formula & symmetry & case & functional & remark & formation enthalpy [eV] \\
\hline
orthorhombic Ta13W3 & Amm2, #38 & neutral W-site vacancy (next to 7 Ta and 1 W), W-rich limit, 32-atom supercell & r2SCAN meta-GGA & - & 3.30 \\
monoclinic GeSeTe & C2, #5 & neutral Te-on-Se antisite, pure-element reservoirs, 36-atom supercell & HSE06 hybrid DFT & doubtful: it includes the strain energy of another functional's geometry & 0.51 \\